Simulation summary

According to HSE06, a Cd_Ta center in Aurivillius-phase SrBi2Ta2O9 [Cmc2_1] (remark: this charge state isn't settled) has a distance from the Cd atom to its nearest neighbour, O (charge +3) of 2.10 Å, a displacement of the Cd atom from the lattice site (charge +3) of 0.15 Å, a distance from the Cd atom to its nearest neighbour, O (charge +2) of 2.10 Å, a displacement of the Cd atom from the lattice site (charge +2) of 0.06 Å, a distance from the Cd atom to its nearest neighbour, O (charge +1) of 2.10 Å and a displacement of the Cd atom from the lattice site (charge +1) of 0.04 Å.